Calculated properties

Formula  Space group  Case  Functional  Remark  Result
β-Si3N4  -  V_N, on the N site with 3 Si neighbours at a mean 1.73 Å, net spin 0 μB at charge +3 and 1 μB at charge +2  HISS  one charge is never the lowest (negative U); this method missed its lab check  (3+/2+) defect level above the top of the valence band 1.63 eV; (3+/2+) defect level below the bottom of the conduction band 5.00 eV
layer of adsorbed CH3C on aluminum-terminated RuAl (100)  -  1.07 nm² cell  optB88-vdW//rev-vdW-DF2  not checked against measurements  adsorbate formation energy averaged over the layer, 0.9 nm⁻², with chemical potentials set by CH4(g) and H2(g) 2.68 eV; adsorbate formation energy averaged over the layer, 2.8 nm⁻², with chemical potentials set by CH4(g) and H2(g) 2.65 eV; adsorbate formation energy averaged over the layer, 3.7 nm⁻², with chemical potentials set by CH4(g) and H2(g) 2.65 eV; adsorbate formation energy averaged over the layer, 4.7 nm⁻², with chemical potentials set by CH4(g) and H2(g) 2.64 eV; adsorbate formation energy averaged over the layer, 5.6 nm⁻², with chemical potentials set by CH4(g) and H2(g) 2.63 eV; adsorbate formation energy averaged over the layer, 6.5 nm⁻², with chemical potentials set by CH4(g) and H2(g) 2.65 eV
α-cristobalite SiO2(101) with 2.4 OSiMe3 and 2.4 OH per nm²  -  O atom (bonded to C and Al) of intact adsorbed AlMe2(OiPr), coverage 0.61 per nm²  r2SCAN ΔSCF on r2SCAN+rVV10 geometries  not checked against measurements; one of several forms of this termination  O 1s CLS vs. the central O of C–O–Al in gaseous Me2AlOiPr -1.71 eV; initial-state part of the O 1s shift (relative to O bonded to C and Al in gaseous AlMe2(OiPr)) -0.97 eV; final-state (screening) part of the O 1s shift (relative to O bonded to C and Al in gaseous AlMe2(OiPr)) -0.74 eV
dissociative (e,2e) ionization of gas-phase Sn(OH)2 to OH⁺ and neutral Sn(OH)  -  -  r2SCAN-D4//ωB97X-D3(BJ)  not checked against measurements  thermochemical onset at 0 K 17.04 eV
amorphous-phase InGaZnO4  -  In atom (bonded to 6 O; 3.57 Å from the defect) at an O vacancy holding one H (charge -1; as H on metal; the missing O was bonded to 1 In and 3 Ga; nearest metals Ga at 2.0 Å, Ga at 2.2 Å, Ga at 2.5 Å, In at 2.5 Å and In at 2.9 Å)  DFT (r2SCAN)  not checked against measurements; a learned potential made the glass; metals trap two of the electrons, and in HSE06 such forms are almost never as stable as charge +1; without the cell's charged background, about 0.2 eV higher per unit of positive charge; with the core hole its sign may differ  initial-state indium 1s core-electron binding energy minus its mean value in the film without defects 0.18 eV; initial-state indium 1s core-electron binding energy minus that of the same atom without the defect -0.21 eV
Re  P63/mmc  Mo migration by the vacancy mechanism, on Re's site, paired with a vacancy of Re  PBEsol on r2SCAN geometries  the same calculation in r2SCAN missed its lab check on differences between solutes  activation energy of diffusion with equilibrium vacancies 5.10 eV; activation energy for diffusion with a frozen-in vacancy concentration 1.60 eV
CH3CH(CH3)NC(CH3)NC(CH2)CH3* → CH3CH(CH2)NC(CH3)NC(CH2)CH3* + H* on Cu(111)  -  -  rev-vdW-DF2  not checked against measurements  reaction energy relative to isolated adsorbed species, without coadsorbate interactions 0.71 eV
interstitial H2 molecule in 3:1:1 amorphous In-Ga-Zn oxide (ratio In:Ga:Zn)  -  Fermi level at the conduction band minimum, against H2 gas  HISS  a learned potential made the glass; not checked against measurements  std. dev. of E_form among sites neighboring voids where H2 does not dissociate (charge 0) 0.08 eV
monoclinic HfO2  P21/c  interstitial Ni, charge 0, atom: Hf with 7 O at 2.05 to 2.32 Å and 1 Ni at 2.59 Å, 2.6 Å from the defect  HSE06 ΔSCF on r2SCAN geometries  such values missed their lab check, which had only other elements; the frozen core may make Hf's shifts 10 to 20% too large  Hf 4f core-level binding energy shift from the defect-free crystal -0.50 eV
interstitial H near the interface of Si3N4 on the polar faces of Al0.25Ga0.75N  -  5.8 Å into the Al0.25Ga0.75N from interface 2, the N face, (000-1), of Al0.25Ga0.75N against Si3N4, bonded to 1 N at charge +1, bonded to 3 Al at charge -1  hybrid DFT (HSE06)  one site in one model; its depth differs with its charge; this method missed its lab check; includes rebonding  configuration-coordinate difference ΔQ between the +1 and -1 charge states 6.0 amu^½ Å
gas-phase dissociative ionization e⁻ + TiCpH2 → TiCpH⁺ + H + 2 e⁻  -  -  B2GP-PLYP-D3(BJ)//ωB97X-D3(BJ)  not checked against measurements  thermochemical onset at 0 K 8.97 eV
Ti-doped polar orthorhombic HfO2 (Pca2₁) with Ti on 6.25% of cation sites  -  clamped to the polar phase's (111) plane at -3% biaxial strain, in its own lowest orientation, one quasi-random Hf30Ti2O64 cell  DFT-LDA  not checked against measurements  shortest pseudocubic lattice parameter 4.913 Å; intermediate pseudocubic lattice constant 4.925 Å; long-axis lattice parameter of the pseudocubic cell 5.103 Å